Computed values

crystal & symmetry & case & functional & remark & transition level ε(1-/2-) measured from the VBM [eV] & transition level ε(1-/2-) measured down from the CBM [eV] \\
\hline
α-SnO & P4/nmm & C on O's site & r2SCAN+rVV10 with HSE06 band edges & further charges may be stable & 0.20 & 0.08 \\